BaSrAu4O8 (I-4, #82) by PBE -> energy of mixing from BaAu2O4 and SrAu2O4 in the I41/a structure 4.563 meV/atom